Task: estimate the r2SCAN+rVV10, for the best-conducting or the mean polarisation result for K2Cu5P3 (space group #160).
Answer: energy of the lowest plasmon for the best-conducting or the mean polarisation 1.63 eV

Q: What does r2SCAN+rVV10, for the best-conducting or the mean polarisation give for YPtZn (space group Pnma)?
A: The energy of the lowest plasmon for the best-conducting or the mean polarisation is 13.19 eV.

Task: estimate the r2SCAN+rVV10, for the best-conducting or the mean polarisation result for BiSnTe (space group #129).
Answer: energy of the lowest plasmon for the best-conducting or the mean polarisation 5.43 eV

Q: What does r2SCAN, for the best-conducting or the mean polarisation give for SrCuGe (space group P63/mmc) (remark: above a zero of ε1 at 0.94 eV that is too damped to count)?
A: The energy of the lowest plasmon for the best-conducting or the mean polarisation is 3.16 eV.